Calculated properties

MVS gives neutral scandium on the yttrium site (7-fold site) in La2Y2Sc2O9 (Cm, no. 8) (supercell of 30 atoms) a computed largest spacing between adjacent energy levels near the Fermi level of 4.419 eV and a computed energy of the lowest unoccupied state relative to the highest occupied state of 4.419 eV.